Calculated properties

Calculations on TiMnRhSi (F-43m) with PET-OMat-S (machine-learned potential) yield a longitudinal speed of sound in a polycrystal of 6.913 km/s, a transverse speed of sound in a polycrystal of 3.949 km/s and an elastic Debye temperature of 558.3 K. With PBEsol, we obtain for orthorhombic AgYTeSe (Cmm2) a longitudinal speed of sound in a polycrystal of 3.572 km/s, a transverse speed of sound in a polycrystal of 1.925 km/s and an elastic Debye temperature of 216.9 K. With PBEsol, we obtain for monoclinic PtBaAs2 (P2/m) a longitudinal speed of sound in a polycrystal of 3.565 km/s, a transverse speed of sound in a polycrystal of 1.937 km/s and an elastic Debye temperature of 221.4 K. Calculations on orthorhombic SrBaSb2O4Cl2 (Amm2) with PBEsol yield a longitudinal speed of sound in a polycrystal of 4.051 km/s, a transverse speed of sound in a polycrystal of 2.234 km/s and an elastic Debye temperature of 275.8 K.